A neutral Cu-site vacancy in BiCuSn (F-43m, cubic) (24-atom cell, from the pure elements) was studied in HSE (remark: doubtful: it includes the strain energy of another functional's geometry), where its formation energy equals 0.09 eV. Within DFT-LDA, a neutral Te-on-Ga antisite (site 1 of 2) in In5Ga3Te8 (I4/mmm) (32-atom cell, from the pure elements) (remark: doubtful: it includes the strain energy of another functional's geometry) is found to have a formation energy of 0.20 eV. A neutral P-site vacancy (site 3 of 5) in Ba2BrP7 (P21/m, monoclinic) (40-atom cell, from the pure elements) was studied in HSE (remark: doubtful: it includes the strain energy of another functional's geometry), where its formation energy equals 2.52 eV. Within DFT-LDA, a neutral Ag antisite on the W site in AgW3 (Pm-3m, cubic) (32-atom cell, W-rich) is found to have a formation energy of -1.03 eV. A neutral Al-on-Ga antisite (next to 2 As and 2 P) in Ga4Al2P3As3 (Pm) (24-atom cell, from the pure elements) was studied in GGA-PBEsol, where its formation energy equals -0.29 eV. A neutral Al-site vacancy (site 1 of 2) in Al2Ga3N8Sc3 (P-4, tetragonal) (32-atom cell, from the pure elements) was studied in r²SCAN (remark: doubtful: the cell, or its vacuum, may be too small for this result), where its formation energy equals 9.54 eV. A neutral Nb-site vacancy in Al4NbZr (F-43m, cubic) (24-atom cell, from the pure elements) was studied in revTPSS (remark: doubtful: it includes the strain energy of another functional's geometry), where its formation energy equals 3.12 eV. A neutral Mn-site vacancy (next to 7 Co and 1 Ni) in Co5Mn6Ni (Immm, orthorhombic) (24-atom cell, from the pure elements) was studied in r²SCAN, where its formation energy equals 3.21 eV. Within N12, a neutral H interstitial in LaCuGa (P31m) (27-atom cell, from the pure elements) (remark: doubtful: it includes the strain energy of another functional's geometry) is found to have a formation energy of -0.31 eV. Within r²SCAN, a neutral Pd vacancy (next to 2 Nb, 8 Pd and 2 Zn) in NbPd6Zn (P4/mmm) (32-atom cell, from the pure elements) is found to have a formation energy of 1.86 eV. A neutral La vacancy in La2Rh4CuSn3 (P-4m2) (30-atom cell, from the pure elements) was studied in r²SCAN, where its formation energy equals 4.18 eV. A neutral Te antisite on the Se site (site 1 of 3) in ordered NbSe1.5Te0.5 (P-6m2, hexagonal) (36-atom cell, from the pure elements) was studied in HSE06+D3(BJ) (remark: doubtful: it includes the strain energy of another functional's geometry), where its formation energy equals 0.49 eV. The neutral Xe interstitial in tetragonal germanium disulfide (I-42d, tetragonal) (30-atom cell, Ge-rich) was studied in rMS-RPBEl (remark: doubtful: it includes the strain energy of another functional's geometry), where its formation energy equals 4.55 eV. A neutral Ca interstitial in Al3Au4Ca2In (P-4m2, tetragonal) (30-atom cell, from the pure elements) was studied in optB88-vdW (remark: doubtful: it includes the strain energy of another functional's geometry), where its formation energy equals 1.71 eV. Within SOGGA, a neutral Ta-site vacancy (site 1 of 3) in As3MoPTa3 (Cm, monoclinic) (24-atom cell, from the pure elements) (remark: doubtful: it includes the strain energy of another functional's geometry) is found to have a formation energy of 2.77 eV. A neutral Ta-site vacancy (site 3 of 4) in C6NbTa4Ti (P3m1, trigonal) (48-atom cell, from the pure elements) was studied in r²SCAN, where its formation energy equals 3.82 eV. Within GGA-PBEsol, a neutral N interstitial in Pd9Au2Zn (P4/mmm) (24-atom cell, from the pure elements) is found to have a formation energy of 1.20 eV. A neutral Ag interstitial in Ag3Ba2PdSb4 (P-4m2, tetragonal) (30-atom cell, from the pure elements) was studied in HSE (remark: doubtful: it includes the strain energy of another functional's geometry), where its formation energy equals 0.68 eV. Within PET-MAD-S 1.6 (machine-learned potential), a neutral Hf-site vacancy (site 3 of 3) in C2Hf3MoSi2 (P3m1, trigonal) (32-atom cell, from the pure elements) is found to have a formation energy of 3.80 eV. Within rev-vdW-DF2, a neutral Ni-site vacancy in Ca2Ni2Zn (Immm, orthorhombic) (40-atom cell, from the pure elements) (remark: doubtful: it includes the strain energy of another functional's geometry) is found to have a formation energy of 0.93 eV. Within r2SCAN+SOC, a neutral Al interstitial in Al6AuBa (P4/mmm, tetragonal) (32-atom cell, from the pure elements) is found to have a formation energy of 1.36 eV. Within OFR2, a neutral Sn antisite on the Sc site in Cu4Sc3Sn2 (P31m, trigonal) (27-atom cell, from the pure elements) (remark: doubtful: it includes the strain energy of another functional's geometry) is found to have a formation energy of 2.04 eV. Within optB88-vdW, a neutral In-on-Sc antisite in ScInAl (P-6m2) (36-atom cell, from the pure elements) (remark: doubtful: it includes the strain energy of another functional's geometry) is found to have a formation energy of 2.02 eV. Within DFT-LDA, a neutral Br-site vacancy (site 1 of 3) in Br6Ge2Pb (R-3m, rhombohedral) (36-atom cell, from the pure elements) (remark: doubtful: it includes the strain energy of another functional's geometry) is found to have a formation energy of 3.42 eV. Within SevenNet-l3i5 (machine-learned potential), a neutral Zn antisite on the Na site in post-perovskite sodium zinc fluoride (30-atom cell, from the pure elements) is found to have a formation energy of 3.22 eV. A neutral Y-site vacancy in Ge2PdY3Zn3 (P31m, trigonal) (54-atom cell, from the pure elements) was studied in PET-OMat-S (machine-learned potential), where its formation energy equals 3.18 eV. Within r2SCAN+D3(BJ), a neutral P-site vacancy (site 2 of 4) in As4Ga3In5P4 (R3m, rhombohedral) (48-atom cell, from the pure elements) (remark: doubtful: it includes the strain energy of another functional's geometry) is found to have a formation energy of 3.23 eV. Within PET-OMAD-S (machine-learned potential), a neutral La-site vacancy in La3Sb5Zr (P63/mcm, hexagonal) (36-atom cell, from the pure elements) is found to have a formation energy of 3.52 eV. A neutral P vacancy (next to 2 Ga and 2 In) in In3GaP2As2 (P-4m2) (32-atom cell, from the pure elements) was studied in MACE-MPA-0 (machine-learned potential), where its formation energy equals 2.07 eV. A neutral Sn antisite on the Ge site (next to 4 Si) in Ge6Si5Sn (P2, monoclinic) (24-atom cell, from the pure elements) was studied in HSE (remark: doubtful: it includes the strain energy of another functional's geometry), where its formation energy equals 0.47 eV. Within r2SCAN+SOC, a neutral Nb antisite on the Zr site in NbRu2Zr (P4/mmm, tetragonal) (32-atom cell, from the pure elements) (remark: doubtful: it includes the strain energy of another functional's geometry) is found to have a formation energy of 1.00 eV. Within MACE-MPA-0 (machine-learned potential), a neutral Si-site vacancy in Au6Si (P4/mmm, tetragonal) (28-atom cell, Si-rich) is found to have a formation energy of 0.65 eV.